Calculated properties

With r2SCAN-D4//ωB97M-V, we obtain for the gas-phase reaction ZrEt4 → ZrHEt3 + C2H4 (remark: not checked against measurements; the saddle lies below the separated products) a ΔH‡ (298 K), one step of 92.8 kJ mol⁻¹.
With ωB97M-V//ωB97X-D3(BJ), we obtain for the gas-phase abstraction TaF5 + SiCl3 → TaF4 + SiCl3F (remark: this method missed its lab check on activation energies; a lower saddle may exist; strong spin-orbit coupling is left out) an activation enthalpy ΔH‡ at 298 K for the doublet pathway from isolated reactants of 11.8 kJ mol⁻¹.
With PBE0-D3(BJ)//ωB97X-D3(BJ), we obtain for the gas-phase silylation MoHCp(CO)3 + SiH4 → Mo(SiH3)Cp(CO)3 + H2 (remark: not checked against measurements; part of the path wasn't followed, so the barrier may be higher) an enthalpy barrier at 298 K with respect to the free reactants on the singlet potential energy surface of 172.2 kJ mol⁻¹.
Calculations on the gas-phase reaction La(iPrCp)3 + NH3 → La(iPrCp)2(NH2) + iPrCpH with PBE0-D3(BJ) (remark: not checked against measurements; the saddle lies below the separated products; the barrier from the reactants' complex may be much higher) yield a ΔH^‡ at 298 K for one step, referenced to isolated reactants of 84.5 kJ mol⁻¹ and an entropic term ΔS‡ of the one-step barrier at 298 K and 1 bar, measured from separated reactants of -149 J/(mol K).
Calculations on the gas-phase reaction Ni(EtCp)2 + HF → Ni(EtCp)F + EtCpH with r2SCAN-D4//PBE0-D3(BJ) (remark: not checked against measurements; the saddle lies below the separated products; the barrier from the reactants' complex may be much higher) yield a ΔH^‡ at 298 K for one step, referenced to isolated reactants of 35.5 kJ mol⁻¹.
With r2SCAN-D4//PBE0-D3(BJ), we obtain for the gas-phase reaction Al(C2H5)2(dmap) → Al(CH3N(CH3)CHCH(CH3)O)(C2H5) + C2H6 (dmap: 1-dimethylamino-2-propoxide) (remark: the same calculation in ωB97M-V missed its lab check on main-group barriers) an enthalpy of activation at 298 K for a single step of 233.0 kJ mol⁻¹.
With PBE0-D3(BJ), we obtain for the gas-phase reaction AlMe3 + H2S → AlMe2(SH) + CH4 (remark: not checked against measurements; the barrier from the reactants' complex may be much higher) a ΔH^‡ at 298 K for one step, referenced to isolated reactants of -1.0 kJ mol⁻¹ and an entropic term ΔS‡ of the one-step barrier at 298 K and 1 bar, measured from separated reactants of -153 J/(mol K).
Calculations on the gas-phase protolysis Ru(EtCp)(dmpd) + HCl → Ru(dmpd)Cl + EtCpH (EtCpH: 1-ethylcyclopentadiene, dmpd: 2,4-dimethylpentadienyl) with PW6B95-D3(BJ)//ωB97X-D3(BJ) (remark: the same calculation in ωB97M-V missed its lab check on activation energies; the saddle lies below the separated products) yield an enthalpy barrier at 298 K with respect to the free reactants on the singlet potential energy surface of 103.7 kJ mol⁻¹.